DFT results

At the r2SCAN level, the Ti atom at a Σ9 [1-10] asymmetric tilt boundary with (111)/(-1-15) boundary planes in fcc Cu (Cu substitutional site, 3.2 Å off the boundary plane, 1 solute/1.00 nm²) (remark: this method missed its lab check) shows a segregation energy from a substitutional site in bulk Cu (negative if bound) of -0.24 eV.